Within rev-vdW-DF2, the band of the Zr-O stretch of OH bonded to In and Zr (one mode per cell) at the reacting site before the step O-ZrCl3* + H2O → O-ZrCl2(OH)* + HCl (earlier: ZrCl4 binds at O-H and loses Cl as HCl) on OH-terminated amorphous InGaZnO4 (6.9 OH nm⁻²) (1.2 nm² supercell) (remark: such values missed their lab check in r2SCAN+rVV10; one small patch, and a learned potential made the glass; other bonds also changed, which the equation doesn't show; less sure, as it couples to atoms that were held) is found to have a band position (harmonic approximation) of 573 cm⁻¹.
The nitrogen-silicon pair (N_O–Si_In) in c-In2O3 (charge +4, C1 symmetry, local vibrational mode: the 2nd highest of 6 found about its light atoms, mainly a stretch of O-Si) was studied in HSE06 at r2SCAN's lattice (remark: its lab check passed, but had no case like this; the defect has a further local mode, which wasn't calculated), where its harmonic wavenumber ν̃ equals 992 cm⁻¹.
A nitrogen interstitial (N_i) in 3C-SiC (3C polytype, charge 0, C2v symmetry, local vibrational mode: the highest of 4, mainly a stretch of C-N) was studied in r²SCAN, where its harmonic wavenumber ν̃ equals 1314 cm⁻¹, its harmonic vibrational frequency with the defect's ¹⁴N replaced by ¹⁵N equals 1294 cm⁻¹ and its harmonic wavenumber for ¹²C → ¹³C isotopic substitution at a site 1.39 Å from the N atom of the defect equals 1288 cm⁻¹.
Within PBEsol, the band of the umbrella of GeH3 bonded to Sn (one mode per cell) at the reacting site after the step Ge2H6(g) → GeH3* + GeH3* (at the two atoms of one dimer (bare Si and bare Sn)) on Si(001)-2×1 with all other surface sites capped by H (2.4 nm² supercell) (remark: the product may have lower forms) is found to have a band position (harmonic approximation) of 716 cm⁻¹.
The band of the skeletal bend at Si bonded to three C and O (mixed with the rock of CH3 bonded to Si; one mode per cell) at the reacting site after the step O-H* + SiMe3(NMe2) → O-SiMe3* + HNMe2 on (001) facet of monoclinic HfO2 hydroxylated to 7.6 bridging OH sites per nm² (1.1 nm² supercell) was studied in PBEsol (remark: such values missed their lab check in r2SCAN+rVV10; the product may have lower forms; less sure, as it couples to atoms that were held), where its band position (harmonic approximation) equals 299 cm⁻¹.
Within rev-vdW-DF2, the band of the antisymmetric deformation of CH3 bonded to three Mo (mixed with the umbrella of CH3 bonded to three Mo; the lower in wavenumber of 2 such; one mode per cell) at the reacting site before the step Me* → CH2* + H* (earlier: Me is adsorbed alone) on adsorbate-free Mo(110) (1.1 nm² supercell) (remark: such values missed their lab check in r2SCAN+rVV10) is found to have a band position (harmonic approximation) of 1256 cm⁻¹.
Within PBEsol at r2SCAN's lattice, the lithium-tin pair (Li_Ga–Sn_Ga) in wurtzite GaN in P6_3mc, hexagonal (charge -1, Cs symmetry, local vibrational mode: the highest of 9, mostly of atoms other than the defect's Li) (remark: may lie within the host's longitudinal optical band) is found to have a harmonic wavenumber ν̃ of 739 cm⁻¹.
Within r2SCAN+rVV10, the band of the O-H stretch of weakly hydrogen-bonded OH bonded to Si (one mode per cell) at the reacting site before the step O-Hf(C5H5)(OH)2* + H2O → O-Hf(OH)3* + CpH (earlier: HfCp(NMe2)3 binds at O-H and loses NMe2 as HNMe2, then H2O replaces the grafted group's NMe2 with OH, releasing HNMe2 (twice)) on α-cristobalite SiO2(101) surface with 4.9 single silanol groups per nm² (1.6 nm² supercell) (remark: such values missed their lab check in r2SCAN+rVV10) is found to have a band position (harmonic approximation) of 3657 cm⁻¹ and a harmonic wavenumber after deuteration (H → D) of 2664 cm⁻¹.